Simulation summary

Pt_2 on a bare (110)-oriented rutile TiO2 substrate, adsorbed without reacting with the surface | r²SCAN+rVV10 (remark: this method missed its lab check; the heaped form may be barely stable, or a saddle; depends on the slab's thickness) | energy of the heaped or upright form less the flat-lying form 1.40 eV
a 5-atom In cluster on bare TaC(100), unreacted with the surface | r²SCAN+rVV10 (remark: this method missed its lab check) | energy of the heaped or upright form less the flat-lying form 0.33 eV
cluster of 3 Nb atoms on Si(111) with each top Si atom bonded to one CH3, adsorbed without reacting with the surface | DFT (PBEsol) (remark: the same calculation in r2SCAN+rVV10 missed its lab check; rests on an intact structure that is metastable against reacting with the surface) | energy of the heaped or upright form less the flat-lying form 0.11 eV
monolayer MoTe2 with an adsorbed Mn_4 cluster, adsorbed without reacting with the surface | HSE06+D3(BJ)//r²SCAN+rVV10 (remark: the same calculation in r2SCAN+rVV10 missed its lab check; rests on an intact structure that is metastable against reacting with the surface) | energy of the heaped or upright form less the flat-lying form 0.29 eV
Fe_4 cluster on the clean wurtzite ZnO(10-10) surface, adsorbed without reacting with the surface | HSE06+D3(BJ)//r²SCAN+rVV10 (remark: the same calculation in r2SCAN+rVV10 missed its lab check; the program warned about an electronic state; the flat form isn't level) | energy of the heaped or upright form less the flat-lying form 0.64 eV
tin cluster containing 4 atoms, supported on platinum(111), adsorbed without reacting with the surface | DFT (PBEsol) (remark: the same calculation in r2SCAN+rVV10 missed its lab check) | energy of the heaped or upright form less the flat-lying form 2.28 eV
Mn_2/β-Si3N4(10-10) with surface NH2 and NH densities of 4.5 and 4.5 nm⁻², respectively, adsorbed without reacting with the surface | rev-vdW-DF2 (remark: the same calculation in r2SCAN+rVV10 missed its lab check; may include a change of the surface itself) | energy of the heaped or upright form less the flat-lying form 0.33 eV
palladium cluster containing 5 atoms, supported on aluminum(111), adsorbed without reacting with the surface | RPBE (remark: the same calculation in r2SCAN+rVV10 missed its lab check; a larger cell may hold a lower, longer shape; rests on an intact structure that is metastable against reacting with the surface) | energy of the heaped or upright form less the flat-lying form 1.31 eV
a 3-atom Mn cluster on bare TiC(100), unreacted with the surface | r²SCAN+rVV10 (remark: this method missed its lab check) | energy of the heaped or upright form less the flat-lying form 1.01 eV
In_2 cluster on the bare TiSi2(001) surface of the C54 phase, adsorbed without reacting with the surface | RPBE (remark: the same calculation in r2SCAN+rVV10 missed its lab check; rests on an intact structure that is metastable against reacting with the surface; the thin slab distorts; the surface is metastable, as it has a lower form) | energy of the heaped or upright form less the flat-lying form 1.36 eV
4-atom Ni cluster on θ-TaN(0001) terminated by one monolayer of NH in the next N positions, adsorbed without reacting with the surface | RPBE (remark: the same calculation in r2SCAN+rVV10 missed its lab check; rests on an intact structure that is metastable against reacting with the surface; the flat form may be barely stable, or a saddle; an idealized termination) | energy of the heaped or upright form less the flat-lying form -0.61 eV
monolayer MoSe2 with an adsorbed Ag_2 cluster, adsorbed without reacting with the surface | DFT (PBEsol) (remark: the same calculation in r2SCAN+rVV10 missed its lab check) | energy of the heaped or upright form less the flat-lying form 0.08 eV
a 4-atom Mo cluster on bare monoclinic ZrO2(-111), unreacted with the surface | DFT (PBEsol) (remark: the same calculation in r2SCAN+rVV10 missed its lab check) | energy of the heaped or upright form less the flat-lying form 0.29 eV
manganese cluster containing 5 atoms, supported on titanium(0001), adsorbed without reacting with the surface | RPBE (remark: the same calculation in r2SCAN+rVV10 missed its lab check; a larger cell may hold a lower, longer shape; the slab's magnetism may be an artefact; its magnetic state differs between methods) | energy of the heaped or upright form less the flat-lying form 1.11 eV
supported Ni_5 on the bare CoSi2(111) surface terminated by the Si-Co-Si trilayer, adsorbed without reacting with the surface | r²SCAN+rVV10 (remark: this method missed its lab check; a larger cell may hold a lower, longer shape; rests on an intact structure that is metastable against reacting with the surface; the flat form isn't level) | energy of the heaped or upright form less the flat-lying form 2.80 eV
Mn_5 on TiN(111):F, with F in all sites of the next N layer, adsorbed without reacting with the surface | DFT (PBEsol) (remark: the same calculation in r2SCAN+rVV10 missed its lab check; a larger cell may hold a lower, longer shape; rests on an intact structure that is metastable against reacting with the surface; an idealized termination) | energy of the heaped or upright form less the flat-lying form -1.32 eV
Nb4 cluster adsorbed on the clean (-111) surface of monoclinic HfO2, adsorbed without reacting with the surface | rev-vdW-DF2 (remark: the same calculation in r2SCAN+rVV10 missed its lab check) | energy of the heaped or upright form less the flat-lying form 0.34 eV
3-atom magnesium cluster adsorbed on the hydrogen-passivated 4H-SiC(0001) surface (one H per outermost Si), adsorbed without reacting with the surface | DFT (PBEsol) (remark: the same calculation in r2SCAN+rVV10 missed its lab check) | energy of the heaped or upright form less the flat-lying form 0.18 eV
Bi_4 cluster on the clean MgO(100) surface, adsorbed without reacting with the surface | HSE06+D3(BJ)//r²SCAN+rVV10 (remark: the same calculation in r2SCAN+rVV10 missed its lab check) | energy of the heaped or upright form less the flat-lying form -1.35 eV
a 3-atom Bi cluster on bare Ge(100), with buckled dimers (p(2×2)), unreacted with the surface | DFT (PBEsol) (remark: the same calculation in r2SCAN+rVV10 missed its lab check; may include a change of the surface itself) | energy of the heaped or upright form less the flat-lying form 0.58 eV
Ti_4 cluster on the clean RuAl(110) surface, adsorbed without reacting with the surface | r²SCAN+rVV10 (remark: this method missed its lab check; the slab's magnetism may be an artefact) | energy of the heaped or upright form less the flat-lying form 3.01 eV
a 6-atom Sn cluster on Ir(111), unreacted with the surface | RPBE (remark: the same calculation in r2SCAN+rVV10 missed its lab check; a larger cell may hold a lower, longer shape) | energy of the heaped or upright form less the flat-lying form 1.75 eV
Sb4 adsorbed on single-layer 1T-SnS2, adsorbed without reacting with the surface | HSE06+D3(BJ)//r²SCAN+rVV10 (remark: the same calculation in r2SCAN+rVV10 missed its lab check; the flat form isn't level) | energy of the heaped or upright form less the flat-lying form -1.57 eV
4-atom Mg cluster supported on α-cristobalite SiO2(101) with a single-silanol density of 4.9 nm⁻², adsorbed without reacting with the surface | HSE06+D3(BJ)//r²SCAN+rVV10 (remark: the same calculation in r2SCAN+rVV10 missed its lab check; may include a change of the surface itself) | energy of the heaped or upright form less the flat-lying form -0.62 eV